Within DFT-PBE, ordered In0.25Ga0.75N (space group Amm2) is found to have an orientationally averaged effective hole mass (harmonic average) of 0.234 m₀.
Within PBE+U, ErCrTaO6 (space group C2) is found to have a cell volume per atom of 12.4 A^3/atom.
TiSi (space group Cmmm) was studied in DFT (LDA) (remark: without LO-TO splitting), where its highest phonon wavenumber at q = 0 (without LO–TO splitting) equals 375 cm-1.
A sheet of GeSb2Se2Te2 (+1.2% biaxial strain in its plane) was studied in CHGNet 0.3.0 (machine-learned potential), where its E_strain equals 0.721 meV atom⁻¹ and its average in-plane stress σ_2D (+ tensile, − compressive) equals 0.528 N/m.